Computed values

formula & symmetry & case & experiment & functional & remark & result \\
\hline
CoNiRu$_2$(11$\bar{2}$0) & R$\bar{3}$m & d$_{slab}$ = 5.2 Å & - & DFT (PBEsol) & - & mean NN distance 2.438 Å; slab thickness between the outermost nuclei 3.619 Å; min. internuclear distance 2.426 Å \\
tetragonal zircon bismuth vanadate & - & substitutional P on the vanadium site, dopant: P, 25% & - & r2SCAN+rVV10 & - & calculated largest energy gap near the Fermi level 3.171 eV; calculated electronic gap between occupied and empty levels 3.171 eV \\
Ba$_2$IrNiZn$_6$(10$\bar{1}$0) & R$\bar{3}$m & d$_{slab}$ = 7.6 Å & - & optB88-vdW & - & mean density of states in a window of roughly ±0.2 eV centred on E$_F$ 0.444 states/eV per atom \\
barium aluminum niobate (Ba$_2$AlNbO$_6$) & P4/mmm & neutral interstitial Al, 30 atoms/cell & - & r2SCAN meta-GGA & doubtful: the moment doesn't fit the electron count, so bands are partly filled on this k-mesh & calculated largest energy gap near the Fermi level 1.529 eV; calculated electronic gap between occupied and empty levels 0.000 eV \\
Pd$_2$SnY(110) & Fm$\bar{3}$m & d$_{slab}$ = 7.1 Å & - & WC & - & mean density of states in a window of roughly ±0.2 eV centred on E$_F$ 0.387 states/eV per atom \\
Ag$_7$Al$_8$Ni & Pm$\bar{3}$m & - & - & GAM & - & mean density of states in a window of roughly ±0.4 eV centred on E$_F$ 0.404 states/eV per atom; Γ-point frequency of the computational cell's topmost phonon branch 291.1 cm-1 \\
Co$_2$CuTi$_3$(10$\bar{1}$0) & P$\bar{3}$m1 & d$_{slab}$ = 3.6 Å & - & BEEF-vdW & - & magnetic moment per atom 0.00 μB/atom \\
MoRh$_2$(100) & Pnma & d$_{slab}$ = 7.1 Å & - & HSE06 hybrid DFT & - & work function Φ 4.65 eV \\
ordered Cs$_{1.5}$Rb$_{0.5}$KSb(11$\bar{2}$0) & P3m1 & d$_{slab}$ = 9.2 Å & - & DFT (PBEsol) & - & surface energy 0.24 J/m^2 \\
CaGe$_2$Ir$_2$ & I4/mmm & substitutional Pt on the Ir site, site fraction 1/10 & - & r2SCAN+SOC & - & mean density of states in a window of roughly ±0.4 eV centred on E$_F$ 0.284 states/eV per atom \\
copper chromite (CuCr$_2$O$_4$) & Fd$\bar{3}$m & neutral Cu on the Cr site, 28 atoms/cell & - & DFT (PBEsol) & doubtful & mean density of states in a window of roughly ±0.4 eV centred on E$_F$ 0.572 states/eV per atom; near-E$_F$ spin polarization 93.57 %; total magnetic moment per cell 15 Bohr magnetons; largest atomic spin magnetic moment 2.273 Bohr magnetons \\
C$_2$FKO$_6$Pb$_2$ & P6$_3$/mmc & - & - & r2SCAN+rVV10 & - & orientationally averaged effective hole mass (harmonic average) 0.882 m_e \\
V5Cr4 & I4/mmm & (110) surface, 12.3 Å film & - & r2SCAN meta-GGA & - & work function Φ 4.91 eV \\
Ca3CdZn2N2As2 & Pm & - & - & WC & doubtful: it includes the strain energy of another functional's geometry & formation energy -0.78 eV atom⁻¹ \\
Mo$_2$Ta$_3$W$_3$ & Amm2 & - & - & r2SCAN meta-GGA & - & cell length a 4.532 Å; unit-cell edge length b 9.072 Å; lattice constant c 6.404 Å \\
CoCuPt(110) & P4mm & d$_{slab}$ = 7.6 Å & - & r2SCAN meta-GGA & - & mean density of states in a window of roughly ±0.2 eV centred on E$_F$ 0.656 states/eV per atom; near-E$_F$ spin polarization -39.63 %; largest atomic spin magnetic moment 2.151 Bohr magnetons \\
GaInSe$_3$ & P2$_1$/m & atomically thin sheet, 2-layer-thick film & - & GAM & - & calculated minimum direct band gap 1.319 eV \\
AsNa$_2$Tl(010) & P2$_1$/m & d$_{slab}$ = 11.3 Å & - & DFT (PBEsol) & - & electron affinity 2.94 eV \\
Ag2MnF6 & C2/m & O substituting for F (site 2 of 2), 5.56% O & - & HSE06 hybrid DFT & - & calculated electronic gap between occupied and empty levels 1.511 eV; total magnetic moment per cell 8 Bohr magnetons; largest atomic spin magnetic moment 2.954 Bohr magnetons \\
S$_2$V$_3$ & I4/mmm & - & - & r2SCAN+rVV10 & - & volume per atom 14.6 A^3/atom \\
Se$_8$Ti$_5$ & C2/m & substitutional Br on the Se site (site 3 of 3), site fraction 1/16 & - & r2SCAN meta-GGA & - & cell length a 12.07 Å; unit-cell edge length b 7.259 Å; lattice constant c 8.613 Å; mean distance between the dopant and its 4 nearest neighbours 2.754 Å; change in cell volume per atom 0.792 % \\
Bi$_2$Rh$_2$Y & Pmmn & - & - & r2SCAN meta-GGA & - & formation energy -0.53 eV atom⁻¹ \\
yttrium oxide (Y$_2$O$_3$) & R$\bar{3}$c & - & Y2O3 (C): formation enthalpy = -1905.3 kJ/mol (298 K) & r2SCAN meta-GGA & - & formation energy -3.84 eV atom⁻¹ \\
Al$_2$CuNi$_2$ & R3m & - & - & PET-OMat-S (machine-learned potential) & - & volume per atom 12.5 A^3/atom \\